At the DFT (PBEsol) level, spinel CdGa2O4 (Fd-3m) (+0.5% biaxial strain in the (001) plane) shows an atomic volume of 12 Å³ per atom.
At the DFT (PBEsol) level, InSbNi$_2$O$_6$ (R3) (-1% biaxial strain in the (0001) plane) (remark: doubtful) shows a calculated minimum direct energy gap of 0.239 eV.
At the DFT (PBEsol) level, caesium hafnium chloride (Cs$_2$HfCl$_6$) (Fm-3m) shows an atomic volume of 31 Å³ per atom.
At the AM05 level, SrMgO2 (P4/mmm) (remark: without LO-TO splitting) shows a highest Γ-point phonon frequency of 476 cm^-1.
At the DFT (PBE) level, rock-salt erbium monosulfide (+2.4% uniaxial strain along [001]) (remark: not the ground state) shows a total magnetic moment per atom of 1.1 μB per atom.
According to DFT (PBE), HfCoPdSi$_2$ (I-4m2) has an atomic volume of 15 Å³ per atom.
According to PBE+D3(BJ), ScNbPTe$_2$ (R3m) has a lattice constant a of 3.656 Å, a cell length c of 28.84 Å, a ρ of 6.326 g/cm^3 and an average nearest-neighbor distance of 2.657 Å.
According to DFT (PBE), GeSi$_4$C$_5$ (R3m) has a ρ of 3.758 g/cm^3, an average nearest-neighbor distance of 1.902 Å, a lattice constant a of 3.126 Å, a cell length c of 38.37 Å and a mean bond length between the Ge site and its 4 nearest neighbours of 1.957 Å.
At the DFT (PBE) level, Pt$_2$CuAl (P4/mmm) shows a lattice constant a of 3.998 Å, a cell length c of 3.532 Å, a ρ of 14.14 g/cm^3, an average nearest-neighbor distance of 2.667 Å, a minimum first-shell distance around Al of 2.667 Å and a distance from Al to its farthest first-shell neighbor of 2.827 Å.
At the DFT (r2SCAN) level, 27R-carborundum (R3m) (+1% biaxial strain in the (0001) plane) shows a lattice constant a of 3.108 Å, a cell length c of 67.87 Å, a ρ of 3.166 g/cm^3, an average nearest-neighbor distance of 1.893 Å, a minimum first-shell distance around C of 1.890 Å and a distance from C to its farthest first-shell neighbor of 1.900 Å. In experiments on unstrained SiC (27R, R3m), a = 3.073, c = 67.86 Å and the density is 3.21 g/cm³.
At the DFT (PBE) level, holmium diboride (HoB$_2$) (P6/mmm) (+2% biaxial strain in the (0001) plane, other dimensions held) shows an average nearest-neighbor distance of 2.188 Å, a minimum first-shell distance around B of 1.922 Å and a distance from B to its farthest first-shell neighbor of 1.922 Å.
At the DFT (PBE) level, La$_5$YO$_9$ (P3m1) (remark: doubtful) shows an effective mass of electrons of 1.94 m_0.